SCAN run on hexagonal potassium bismuthide in P6_3/mmc, hexagonal, Te incorporated on the Bi sublattice, 1 in 6 (remark: doubtful) finished: M_tot per cell = 0.499 Bohr magnetons, largest on-site spin moment = 0.028 Bohr magnetons
vdW-DF-cx run on benitoite-type BaSi4O9, Bi incorporated on the Si sublattice (6-fold site), 1 in 8 finished: M_tot per cell = 1 Bohr magnetons, largest on-site spin moment = 0.170 Bohr magnetons